DFT results

Compound  Symmetry  System  Method  Remark  Result
Ba3Nb2VO9  P63mc  -  DFT-HSE06  -  theoretical band gap 1.24 eV
K2BaO2  P-3m1  -  DFT-HSE06  -  theoretical band gap 3.76 eV
alpha-ThSi2-type LaGe2  I41/amd  -  DFT-r2SCAN  -  formation energy per atom -0.75 eV per atom
molybdenum trisulfide  #11  (201) face  r2SCAN+rVV10  -  vacuum work function 4.54 eV
Ge9Si4Sn2  #20  -  r2SCAN+rVV10  -  average volume per atom 23.6 Å3/atom
GaNaS2  #156  -  DFT-r2SCAN  -  average volume per atom 21.8 Å3/atom
Al2BaIr  #63  -  DFT-r2SCAN  -  net magnetization 0.00 μB/atom
Al3O3(PO4)  P21/c  (100) surface  DFT-r2SCAN  -  surface energy 0.50 J m⁻²
Mg2As2O7  P21/c  -  DFT-HSE06  -  theoretical smallest direct gap 5.40 eV; theoretical band gap with SOC 5.40 eV
Ba6In3Mg20  #166  -  DFT-r2SCAN  -  max. atomic moment 0.03 μ_B; saturation magnetisation μ_0M_s 0.01 T; Fermi-level spin polarization magnitude 3 %
Nb3F7  I4/mmm  (001) surface  r2SCAN+rVV10  -  IP 4.22 eV
neodymium arsenate  #14  -  DFT-HSE06  4f levels left out  theoretical smallest direct gap 6.29 eV